Computed values

formula, space group, system, functional, volume [Å³ per atom]
NbCu, P2/m, -, HSE06, 14.9
orthorhombic In3 Ni3 Rh3 Sc1 Y2, Imm2, "biaxial ε_∥ = +0.5%, (010) plane", r2SCAN, 17.1